DFT results

We ran r2SCAN on neutral antisite molybdenum on the zirconium sublattice in trigonal Mo1 Se1 Te3 Zr1 in P3m1 (supercell size: 24 atoms, reference: pure elements) (remark: doubtful: it includes the strain energy of another functional's geometry) and found that its defect formation energy is 2.5 eV.
When a neutral phosphorus vacancy defect in orthorhombic As3 Ga6 P2 Sb1 in Pmm2 (supercell size: 24 atoms, reference: pure elements) is calculated with MACE-MPA-0+D3(BJ) (machine-learned potential), the defect formation energy is 2.6 eV.
When neutral antisite selenium on the antimony sublattice (next to 1 S) in triclinic S2 Sb6 Se2 Te5 in P1̄ (supercell size: 30 atoms, reference: pure elements) is calculated with r2SCAN+D3(BJ) (remark: doubtful: it includes the strain energy of another functional's geometry), the defect formation energy is 1.0 eV.
We ran r2SCAN on neutral antisite scandium on the platinum sublattice in tetragonal Pt2 Sc1 Zn1 in I4/mmm (supercell size: 32 atoms, reference: pure elements) and found that its defect formation energy is 1.6 eV.
We ran PBEsol on a neutral strontium vacancy defect in tetragonal Ge4 In1 Pd3 Sr2 in P4̄m2 (supercell size: 30 atoms, reference: pure elements) and found that its defect formation energy is 3.7 eV.
We ran HSE06 on neutral antisite tin on the cadmium sublattice (site 2 of 2) in tetragonal Cd3 Se4 Sn1 in P4/mmm (supercell size: 32 atoms, reference: pure elements) (remark: doubtful: it includes the strain energy of another functional's geometry) and found that its defect formation energy is 0.5 eV.
When a neutral Sc-on-In antisite (site 3 of 4) in ScIn4GaN6 in Cm (36-atom cell, from the pure elements) is calculated with r2SCAN+D3(BJ) (remark: doubtful: it includes the strain energy of another functional's geometry), the defect formation energy is -3.6 eV.
We ran PBEsol on a neutral indium vacancy defect (next to 3 Ga, 2 In and 7 Mg) in monoclinic Ga2 In3 Mg4 in C2/m (supercell size: 36 atoms, reference: pure elements) and found that its defect formation energy is 0.8 eV.